Simulation summary

cubic perovskite barium iridate by PBE+D3 → longitudinal sound velocity 5.23 km/s, transverse sound velocity v_t 2.66 km/s, Debye characteristic temperature 376 K [lab value: BaIrO3 (3C): Debye temperature 335 K (calorimetric, low-temperature specific heat)]
orthorhombic barium cobalt fluoride BaCoF4 (#36) by DFT (PBEsol) → spin moment of cobalt 2.46 Bohr magnetons [lab value: ordered moment 3.4 μB (for Co, 4.7 K)]